Calculated properties

According to TASK on r2SCAN geometries, AlN (P63mc) at a doping level of 3.0×10²¹ cm⁻³ (6.25% substitution of N by Te) (periodic charge-neutral doping, pristine r2SCAN lattice constants, SOC not included) (remark: not checked against measurements; the structure may be peculiar to so small a cell) has a theoretical first moment of the minority-spin Te p-derived in-gap band, measured from the VBM of 0.92 eV, a theoretical E − E_V at the bottom of the minority-spin Te p gap level of 0.59 eV, a theoretical top of the minority-spin Te p impurity band in the band gap, measured from the valence band maximum of 1.43 eV, an occupation of the Te p level in the gap, minority spin of 100 % and a Te projection of the minority-spin Te p-like in-gap band of 48 %.